First-principles data

Within PBEsol, CuZrWO6 in P42nm (+1% biaxial strain in the (110) plane) is found to have a largest spin moment on one atom of 0.630 μB and a mean in-plane stress, positive in tension of 3.316 GPa. Within LDA (VWN), NbMoN2 in P-3m1, trigonal (strained +3% in shear between [1-100] and [0001]) is found to have a density of states within about 0.2 eV of the Fermi level of 0.387 states/eV per atom.